Calculated properties

- CrFe₂Na₃O₆ (C2/m, No. 12): r2SCAN+U (remark: the magnetic order is undecided) magnetic moment 0.00 μ_B/atom
- ThZnN₂ (Pna2₁, No. 33): r2SCAN magnetic moment 0.00 μ_B/atom
- GaCoCe (P-62m, No. 189): PBE magnetic moment 0.00 μ_B/atom
- NbRuO₄ (Pc, No. 7): r2SCAN magnetic moment 0.00 μ_B/atom